| Formula | System | Theory | Remark | Initial-state part of the C 1s shift (relative to C bonded to N and 3 C in gaseous tBuNH2, after adding the adsorbate-free surface's work function) [eV] |
|---|---|---|---|---|
| Ru(0001), with a quarter layer of O in hcp hollows (2×2) | C atom (bonded to N and 3 C) of intact adsorbed tBuNH2, coverage 0.99 per nm² | r2SCAN ΔSCF on r2SCAN+rVV10 geometries | not checked against measurements | 1.62 |